amorphous SiO2 film surface with an areal OH density of 4.1/nm², reaction O-H* + Ru(C6H6)(chd) → O-Ru(C6H6)(chd·H)* (Ru(C6H6)(chd) = (benzene)(1,3-cyclohexadiene)ruthenium) at a full inhibitor layer of (dimethylamino)trimethylsilane (bound by SiMe3(NMe2) + H* → SiC3H9* + C2H7N; 2.8 per nm²), 1.45 nm² cell
functional: r2SCAN+rVV10
remark: a spectator ligand has slipped on or left its metal; one patch of a glass that a learned potential made; the slab has a lower form
Bader atomic charge of the O atom taking part in the reaction, at the transition state: -1.44 e
Bader atomic charge of the H atom taking part in the reaction, at the transition state: 0.23 e
Bader atomic charge of the Ru atom taking part in the reaction, at the transition state: 0.67 e
Bader atomic charge of the C atom taking part in the reaction, at the transition state: -0.11 e